Computed values

compound & system & method & remark & log10(r$_{net}$ / s⁻¹) per site at 150 °C, competing reactions neglected & log10(r$_{net}$ / s⁻¹) per site at 250 °C, competing reactions neglected & log10(r$_{net}$ / s⁻¹) per site at 350 °C, competing reactions neglected \\
\hline
amorphous SiO$_2$ surface bearing 4.1 OH groups per nm² & reaction Ru(tmm)(CO)3 → Ru(tmm)(CO)2* + CO (Ru(tmm)(CO)3 = tricarbonyl(trimethylenemethane)ruthenium) at a full inhibitor layer of butanoic acid (bound by nPrCOOH + OH* → C4H7O2* + H2O; 3.4 per nm²), less one molecule per cell,, surface cell area 1.45 nm², p = 10 Pa & transition-state theory on HSE06-D3(BJ)//r2SCAN+rVV10 & not checked against measurements; an unconfirmed saddle; one patch of a glass that a learned potential made; the slab has a lower form; with estimated vibrations & -14.8 & -12.3 & -10.6 \\